Computed values

reaction Rh(MeCp)(chd)* → Rh(chd)* + (MeCp)* on Rh(211) precovered with 1.7 (MeCp) per nm², 1.78 nm² cell, chd: 1,3-cyclohexadiene
functional: harmonic transition-state theory on rev-vdW-DF2
remark: this method missed its lab check on clean surfaces' barriers; the layer has a lower arrangement that the search missed; the barrier may be far too high, as the top wasn't joined to the reactant; no saddle, as the path falls straight to the products; may be too fast, as any rise to the separated fragments isn't counted
log₁₀ of the reaction probability per gas-surface collision at 300 °C, without blocking by the layer: 0.0

the reaction CH3OH* → CH2OH* + H* on Ru(0001) precovered with 0.6 cymene per nm², 1.59 nm² cell, cymene: p-cymene
functional: harmonic transition-state theory on r²SCAN+rVV10//rev-vdW-DF2
remark: the same calculation in rev-vdW-DF2 missed its lab check on clean surfaces' barriers; any barrier to entering the layer is left out
log₁₀ of the reaction probability per gas-surface collision at 300 °C, without blocking by the layer: -1.8